DFT-r2SCAN predicts that La2ZnGa3Al4 intermetallic (P-4m2, tetragonal) has a density of states within about 0.2 eV of the Fermi level of 0.388 states/eV per atom.

DFT-PBEsol gives C2GeSi2 (R-3m, rhombohedral) a density of states within about 0.2 eV of the Fermi level of 0.254 states/eV per atom.

r²SCAN+rVV10 predicts that CoPdNi4 intermetallic (Cmmm, orthorhombic) ((001) biaxial strain, ε = +0.75%) has a density of states within about 0.2 eV of the Fermi level of 1.052 states/eV per atom, a spin polarisation near the Fermi level of -71.37 % and a largest spin moment on one atom of 2.107 μB.

rMS-RPBEl gives Sc5Co4Ni intermetallic (P4/mmm, tetragonal) (uniaxial strain ε = +1.6% along [100]) a density of states within about 0.2 eV of the Fermi level of 0.436 states/eV per atom, a spin polarisation near the Fermi level of 27.75 % and a largest spin moment on one atom of 1.020 μB.

v2-sregTM gives NiCu2 (P-62m) a density of states within about 0.2 eV of the Fermi level of 0.616 states/eV per atom.

r²SCAN+SOC predicts that ZrNbIn intermetallic (I4mm, tetragonal) has a density of states within about 0.2 eV of the Fermi level of 1.065 states/eV per atom and a mean Fermi velocity of 2.412 10⁵ m/s.

PBEsol+SOC predicts that MnCu2Sb (manganese copper antimonide) (Fm-3m, cubic) has a density of states within about 0.2 eV of the Fermi level of 0.450 states/eV per atom, a largest spin moment on one atom of 3.640 μB and a largest orbital moment on one atom, in size of 0.026 μB.

rSCAN gives RhAg intermetallic (P-3m1, trigonal) (keeping the RhPd lattice) a density of states within about 0.2 eV of the Fermi level of 1.014 states/eV per atom and a mean Fermi velocity of 3.644 10⁵ m/s.

DFT-PBEsol predicts that TaFeIrAl intermetallic (F-43m, cubic) has a density of states within about 0.2 eV of the Fermi level of 0.425 states/eV per atom, a mean Fermi velocity of 3.157 10⁵ m/s, a spin polarisation near the Fermi level of 91.48 %, a shear modulus (Hill average) of 75.69 GPa, a Young's modulus (Hill average) of 205.8 GPa and an elastic constant C11 of 295.7 GPa.

DFT-PBEsol predicts that Si5C (P3m1, trigonal) ((0001) biaxial strain, ε = +0.8%) has a density of states within about 0.2 eV of the Fermi level of 0.132 states/eV per atom, an energy relative to the unstrained cell of 1.189 meV/atom and a mean in-plane stress, positive in tension of 1.407 GPa.

r²SCAN-L predicts that TaAu3 (Pmmn) has a density of states within about 0.2 eV of the Fermi level of 0.317 states/eV per atom.

DFT-PBEsol predicts that LaAuZn2 (R3m) has a density of states within about 0.2 eV of the Fermi level of 0.866 states/eV per atom, a mean Fermi velocity of 3.696 10⁵ m/s, a shear modulus (Hill average) of 21.09 GPa, a Young's modulus (Hill average) of 57.91 GPa, an elastic constant C11 of 123.0 GPa and an elastic constant C12 of 61.30 GPa.

HISS gives Ni5PTe2 (I4/mmm, tetragonal) a density of states within about 0.2 eV of the Fermi level of 0.339 states/eV per atom.

DFT-HSE06 predicts that Pb4SiGe3 (R3m, rhombohedral) (keeping the Sn4SiGe3 lattice) has a density of states within about 0.2 eV of the Fermi level of 0.141 states/eV per atom.

optB88-vdW gives VSi3C4 (Cm, monoclinic) a density of states within about 0.2 eV of the Fermi level of 0.313 states/eV per atom, a spin polarisation near the Fermi level of 74.85 % and a largest spin moment on one atom of 0.855 μB.

SCAN gives AgZnIn intermetallic (F-43m, cubic) a density of states within about 0.2 eV of the Fermi level of 0.328 states/eV per atom and a mean Fermi velocity of 13.23 10⁵ m/s.